In4AlP2As3 (Cm) was studied in hybrid DFT (HSE06), where its volume per atom equals 26 Å3/atom.

Within rev-vdW-DF2, a neutral Pt vacancy (site 1 of 5) in Pt5Se7Te3 (P3m1) (45-atom cell, from the pure elements) (remark: doubtful) is found to have a ΔE_f of 1.7 eV.

Ni-site Co (Co_Ni) in cubic MgNi2 (Fd-3m, #227) (1 in 16) was studied in DFT (r2SCAN) (remark: doubtful), where its net spin magnetisation per cell equals 5.445 μB.

Within SOGGA, a neutral vacancy on the Zn sublattice (V_Zn) (8-fold site) in rhombohedral Y4Zn3In (R-3m, #166) (32-atom cell) is found to have an electronic DOS in a window of about ±0.4 eV centered on the Fermi energy of 0.880 states/eV per atom.

Within SevenNet-l3i5 (machine-learned potential), triclinic Cd6ZnHgS6Te2 (P1, #1) is found to have a ΔE_f of -0.5 eV per atom.

Cr-site Sb (Sb_Cr) in tetragonal dichromium boride (Cr2B) (I4/mcm, #140) (1 in 16) was studied in AM05, where its electronic DOS in a window of about ±0.4 eV centered on the Fermi energy equals 0.822 states/eV per atom.

A neutral Pt-on-Al antisite (Pt_Al) in tetragonal PtAl4Si (P4/mmm, #123) (24-atom cell) was studied in optB88-vdW, where its electronic DOS in a window of about ±0.4 eV centered on the Fermi energy equals 0.310 states/eV per atom.

Within r²SCAN+D3(BJ)-ATM+SOC, Ag-site Au (Au_Ag) in orthorhombic La2AgCu (Pmn21, #31) (1 in 8) (remark: doubtful: it includes the strain energy of another functional's geometry) is found to have a substitution energy E_sub of -1.4 eV.

rhombohedral Au2Sn3 (R-3c, #167) was studied in DFT (r2SCAN), where its ΔE_f equals -0.1 eV per atom.

In substituting for Pb (site 2 of 4) in Pb8STe7 (P-1) (1 in 16) was studied in hybrid DFT (HSE06), where its calculated ε(lowest unoccupied) − ε(highest occupied) equals 0.000 eV.

monoclinic Ga2AlInTeSeS2 (Cm, #8) was studied in HSE06+D3(BJ) (remark: doubtful: it includes the strain energy of another functional's geometry), where its mixing energy relative to Ga2AlInSe2S2 and Ga2AlInTe2S2 in the P3m1 structure equals 2.315 meV atom⁻¹.

A neutral vacancy on the Y sublattice (V_Y) in monoclinic NaYCoWO6 (P21, #4) (40-atom cell) was studied in hybrid DFT (HSE06), where its calculated ε(lowest unoccupied) − ε(highest occupied) equals 1.444 eV, its net spin magnetisation per cell equals 15 μB and its highest spin magnetic moment among all atomic sites equals 3.161 μB.